Formula	Space group	Case	Theory	Remark	Result	observed
monoclinic Ni3PdGe2Si2	Pm, monoclinic	-	PET-OMat-S (machine-learned potential)	-	Hill-averaged shear modulus GH 52.92 GPa; Hill Young's modulus EH 141.2 GPa	-
half-Heusler NiTiGe	F-43m, cubic	-	SevenNet-0+D3(BJ) (machine-learned potential)	-	Hill-averaged shear modulus GH 34.33 GPa; Hill Young's modulus EH 96.16 GPa; C11 211.7 GPa; C12 136.1 GPa; C44 32.19 GPa; Voigt-Reuss-Hill Poisson ratio ν_VRH 0.401	-
trigonal Ga3NAs2	P3m1, trigonal	-	PET-OMAD-S (machine-learned potential)	-	Hill-averaged shear modulus GH 36.22 GPa; Hill Young's modulus EH 94.69 GPa; C11 126.5 GPa; C12 62.69 GPa; C13 47.05 GPa; C33 172.7 GPa	-
hexagonal cadmium selenide	-	-	PBEsol	-	Hill-averaged shear modulus GH 14.80 GPa; Hill Young's modulus EH 40.56 GPa; ΔE relative to the ZB phase 1.41 meV per atom	shear modulus 15.3 GPa, Young's modulus 42 GPa
monoclinic AlGa2In2As5	C2, monoclinic	-	MACE-MPA-0 (machine-learned potential)	-	Hill-averaged shear modulus GH 25.84 GPa; Hill Young's modulus EH 67.67 GPa; highest Gamma-point phonon wavenumber of the calculated cell 331.8 cm^-1; ΔE relative to the Imm2 ordered structure (40% unlike pairs) -0.266 meV per atom	-
rhombohedral CoCuSeTe	R3m, rhombohedral	-	PET-OMat-S (machine-learned potential)	-	Hill-averaged shear modulus GH 20.14 GPa; Hill Young's modulus EH 55.92 GPa; C11 121.3 GPa; C12 65.73 GPa; C13 70.68 GPa; C33 97.30 GPa	-
FeCoNi	I4mm	-	PET-OMat-S (machine-learned potential)	-	Hill-averaged shear modulus GH 56.01 GPa; Hill Young's modulus EH 151.4 GPa; C11 315.8 GPa; C12 65.21 GPa; C13 130.5 GPa; C33 244.4 GPa	FeCoNi (Fm-3m): shear modulus 60 GPa (polycrystal); FeCoNi (fcc, Fm-3m): Young's modulus 162.3 GPa (tensile test)
antiperovskite Ca3PbO	Pm-3m	at 1 GPa	RPBE+D3	doubtful	Hill-averaged shear modulus GH 38.25 GPa; Hill Young's modulus EH 90.93 GPa; C11 87.13 GPa; C12 29.44 GPa; C44 46.20 GPa; Voigt-Reuss-Hill Poisson ratio ν_VRH 0.189	-
tetragonal ZnBaAsF	P4/nmm, tetragonal	-	PET-MAD-S 1.6+D3(BJ) (machine-learned potential)	-	Hill-averaged shear modulus GH 31.28 GPa; Hill Young's modulus EH 78.52 GPa; C11 111.2 GPa; C12 21.21 GPa; C13 38.47 GPa; C33 67.94 GPa	-
cubic ordered Cd0.75Hg0.25S	P-43m, cubic	-	PET-OMAD-S (machine-learned potential)	-	Hill-averaged shear modulus GH 16.53 GPa; Hill Young's modulus EH 45.40 GPa; C11 71.66 GPa; C12 53.72 GPa; C44 24.87 GPa; Voigt-Reuss-Hill Poisson ratio ν_VRH 0.373	-
monoclinic Sc2YN3	C2/m, monoclinic	-	PET-OMat-S+D3(BJ) (machine-learned potential)	-	Hill-averaged shear modulus GH 142.5 GPa; Hill Young's modulus EH 340.5 GPa; Voigt-Reuss-Hill Poisson ratio ν_VRH 0.195; aggregate compressional wave velocity VP 8.692 km/s; aggregate shear-wave velocity VS 5.350 km/s; ΘD (elastic) 761.8 K	-
monoclinic FeAgRb4F8	C2/m, monoclinic	-	SevenNet-l3i5 (machine-learned potential)	not the ground state	Hill-averaged shear modulus GH 12.05 GPa; Hill Young's modulus EH 31.42 GPa	-
tetragonal ZnMnNa2Sb2	P-4m2, tetragonal	-	SevenNet-0 (machine-learned potential)	-	Hill-averaged shear modulus GH 7.18 GPa; Hill Young's modulus EH 19.54 GPa	-
Co3In2	R-3m	-	PET-OMat-S (machine-learned potential)	-	Hill-averaged shear modulus GH 35.69 GPa; Hill Young's modulus EH 95.55 GPa; C11 162.1 GPa; C12 99.86 GPa; C13 50.56 GPa; C33 166.2 GPa	-
tetragonal Pt2CoSi6	I4/mmm, tetragonal	-	PET-OMat-S (machine-learned potential)	-	Hill-averaged shear modulus GH 24.80 GPa; Hill Young's modulus EH 70.48 GPa; C11 206.4 GPa; C12 92.19 GPa; C13 136.9 GPa; C33 204.1 GPa	-
Cd2Zn2S3Se	P3m1	-	Stillinger-Weber (force field)	-	Hill-averaged shear modulus GH 34.70 GPa; Hill Young's modulus EH 90.45 GPa; C11 128.3 GPa; C12 52.01 GPa; C13 49.75 GPa; C33 129.9 GPa	-